Calculated properties

| formula | space group | case | functional | remark | result |
|---|---|---|---|---|---|
| bare Ru(0001) surface | - | C atom (bonded to 3 H and N; one of 6 alike) of intact adsorbed Al(NMe2)3, surface concentration Γ = 0.99 nm⁻² | PBEsol ΔSCF on r2SCAN+rVV10 geometries | not checked against measurements | core-level C 1s binding-energy shift (relative to C bonded to 3 H and N in gaseous Al(NMe2)3, after adding the adsorbate-free surface's work function) -0.54 eV |
| OH-terminated amorphous HfO2 (6.7 OH nm⁻²) | - | C atom (bonded to 3 H and Si; one of 2 alike) of intact adsorbed SiMe2(NMe2)2, surface concentration Γ = 0.84 nm⁻² | r2SCAN ΔSCF on r2SCAN+rVV10 geometries | not checked against measurements; one small patch, and a learned potential made the glass | C 1s CLS (ref.: C bonded to 3 H and 1 Si in BDMADMS gas) -0.92 eV; C 1s XPS binding energy shift due to initial-state effects, relative to C attached to 3 H and Si in bis(dimethylamino)dimethylsilane (BDMADMS) vapor 0.19 eV; final-state contribution to the C 1s binding-energy shift relative to C bonded to 3 H and Si in gas-phase SiMe2(NMe2)2 -1.11 eV |
| α-cristobalite SiO2(101) with 4.9 single silanols per nm² | - | C atom (in C6H17HfN2Se; bonded to 3 H and N; one of 2 alike) of the adsorbed product of the step O-Hf(NEtMe)3* + H2Se → O-Hf(NEtMe)2(SeH)* + HNEtMe (earlier: Hf(NEtMe)4 binds at O-H and loses NEtMe as HNEtMe), coverage 0.61 per nm² | r2SCAN ΔSCF on r2SCAN+rVV10 geometries | not checked against measurements; the product may have lower forms | carbon 1s core-level shift (CLS) from the C site with 3 H and one N as nearest neighbours in an isolated Hf(NEtMe)4 molecule -0.14 eV; initial-state C 1s CLS (ref. C bound to 3 H and N in TEMAH gas) 0.26 eV; screening part of the C 1s CLS (ref. C bonded to 3 H and N in TEMAH gas) -0.40 eV |
| hydroxylated α-Al2O3(0001) termination with 15.3 μ-OH/nm² | - | C atom (in C2H5Al; bonded to 2 H, C and Al) of the adsorbed product of the step O-H* + O-AlEt2* → (O)2AlEt* + C2H6 (earlier: AlEt3 monomer binds at O-H and loses Et as C2H6), surface concentration Γ = 0.73 nm⁻² | PBEsol ΔSCF on r2SCAN+rVV10 geometries | not checked against measurements; the product may have lower forms | C 1s core-level shift vs. C bonded to 2 H, C and Al in gas-phase Al(C2H5)3 -1.25 eV |
| bare (110) face of RuAl | - | C atom (in C4H11NSi; bonded to 3 H and C; C-C 1.52 Å) of reacted SiH3(NEt2) (split into C4H11NSi (on Al and Ru) and 2 × H (on Ru)), surface concentration Γ = 1.00 nm⁻² | r2SCAN ΔSCF on r2SCAN+rVV10 geometries | not checked against measurements; other products may be lower; the hole is probably overscreened in this small cell; a charge-transfer final state, so the main line may lie higher | core-level C 1s binding-energy shift (relative to C bonded to 3 H and C in gaseous SiH3(NEt2), after adding the adsorbate-free surface's work function) -0.45 eV; final-state (screening) part of the C 1s shift (relative to C bonded to 3 H and C in gaseous SiH3(NEt2), after adding the adsorbate-free surface's work function) -1.49 eV |
| Cl–Si(100)(2×1) with one Si–Cl bond per dimer atom | - | C atom (bonded to 2 H and 2 C; one of 2 alike) of intact adsorbed BuNH2, surface concentration Γ = 0.85 nm⁻² | HSE06 ΔSCF on r2SCAN+rVV10 geometries | not checked against measurements | core-level C 1s binding-energy shift (relative to C bonded to 2 H and 2 C in gaseous BuNH2, 1.52 and 1.52 Å from its heavy neighbours) 0.26 eV |
| bare Cu(111) surface | - | C atom (bonded to 2 H and O, and to Cu of the surface) of intact adsorbed HCHO, surface concentration Γ = 1.14 nm⁻² | RPBE ΔSCF on r2SCAN+rVV10 geometries | not checked against measurements | C 1s XPS chemical shift vs. C bonded to 2 H and O in the free HCHO molecule, corrected by adding the work function of the surface without the adsorbate -5.58 eV |
| clean monoclinic ZrO2(-111) surface | - | C atom (bonded to 2 H, C and S) of intact adsorbed EtSH, surface concentration Γ = 0.75 nm⁻² | r2SCAN ΔSCF on r2SCAN+rVV10 geometries | not checked against measurements | core-level C 1s binding-energy shift (relative to C bonded to 2 H, C and S in gaseous EtSH) -0.67 eV; initial-state part of the C 1s shift (relative to C bonded to 2 H, C and S in gaseous EtSH) 0.76 eV; final-state (screening) part of the C 1s shift (relative to C bonded to 2 H, C and S in gaseous EtSH) -1.43 eV |
| tungstenite (WS2) | P6_3/mmc | carbon–hydrogen defect pair (C_{S}–H_{i}), 2H polytype, at the measured lattice, charge -1, atom: C with 1 H at 1.09 Å and 3 W at 2.11 Å, part of the defect | HSE06 ΔSCF on r2SCAN geometries | such values missed their lab check | ΔEB(C 1s) relative to C_S (q = -2) 1.22 eV |
| bare W(110) surface | - | C atom (bonded to H and 2 C, and to 2 W of the surface) of intact adsorbed hexafluoroacetylacetone (enol), surface concentration Γ = 0.88 nm⁻² | PBEsol ΔSCF on r2SCAN+rVV10 geometries | not checked against measurements | core-level C 1s binding-energy shift (relative to C bonded to H and 2 C in gaseous Hhfac, after adding the adsorbate-free surface's work function) -2.25 eV |
| Ir(111)-(2×2)-O (θ = 1/4, fcc sites) | - | C atom (bonded to H, O and 2 C) of intact adsorbed iPrOH, surface concentration Γ = 0.98 nm⁻² | RPBE ΔSCF on r2SCAN+rVV10 geometries | not checked against measurements | core-level C 1s binding-energy shift (relative to C bonded to H, O and 2 C in gaseous iPrOH, after adding the adsorbate-free surface's work function) -0.57 eV |
| Al2O3 on 4H-SiC(0001) | - | C atom (bonded to 4 Si at 1.89 to 1.91 Å; 5.9 Å into the 4H-SiC from the interface at the C face (000-1) of 4H-SiC) in a stack | HSE06 ΔSCF | atoms' shifts narrowly missed their lab check; one small model of the interface | C 1s XPS peak shift toward higher binding energy from the average position inside the 4H-SiC 0.03 eV |
| bare (110) face of NiAl | - | C atom (bonded to 2 H, C and S) of intact adsorbed EtSH, surface concentration Γ = 1.08 nm⁻² | r2SCAN ΔSCF on r2SCAN+rVV10 geometries | not checked against measurements | core-level C 1s binding-energy shift (relative to C bonded to 2 H, C and S in gaseous EtSH, after adding the adsorbate-free surface's work function) -1.36 eV; initial-state part of the C 1s shift (relative to C bonded to 2 H, C and S in gaseous EtSH, after adding the adsorbate-free surface's work function) 1.22 eV; final-state (screening) part of the C 1s shift (relative to C bonded to 2 H, C and S in gaseous EtSH, after adding the adsorbate-free surface's work function) -2.58 eV |
| Mo(110)-(2×1) with 0.5 ML of O in threefold hollow sites | - | C atom (bonded to H, 2 C and Co; one of 5 alike) of intact adsorbed CoCp(CO)2, surface concentration Γ = 0.89 nm⁻² | RPBE ΔSCF on r2SCAN+rVV10 geometries | not checked against measurements | core-level C 1s binding-energy shift (relative to C bonded to H, 2 C and Co in gaseous CoCp(CO)2, after adding the adsorbate-free surface's work function) -1.42 eV |
| SiO2 on 4H-SiC(0001) and (000-1) (model 2) | - | C atom (bonded to 1 H at 1.08 Å and 3 Si at 2.00 to 2.01 Å; 0.5 Å into the amorphous SiO2 from the interface at the Si face (0001) of 4H-SiC) in a stack | PBEsol ΔSCF on HSE06 geometries | atoms' shifts narrowly missed their lab check; one small model of the interface; includes this model's interface dipole | C 1s XPS peak shift toward higher binding energy from the average position inside the 4H-SiC 0.33 eV; initial-state C 1s binding-energy shift, referenced to the average in the 4H-SiC interior 0.50 eV; core-hole screening contribution to the C 1s shift with respect to the average line in the interior of the 4H-SiC -0.17 eV |
| 4H-SiC(0001) with a full monolayer of hydrogen atop the surface silicon atoms | - | C atom (in C6H18HfN3; bonded to 3 H and N; one of 6 alike) of the adsorbed product of the step Si-H* + Hf(NMe2)4 → Si-Hf(NMe2)3* + HNMe2, surface concentration Γ = 1.02 nm⁻² | HSE06 ΔSCF on r2SCAN+rVV10 geometries | not checked against measurements; the product may have lower forms | C 1s core-level shift with respect to C bound to 3 H and N in gas-phase Hf(NMe2)4 -0.06 eV |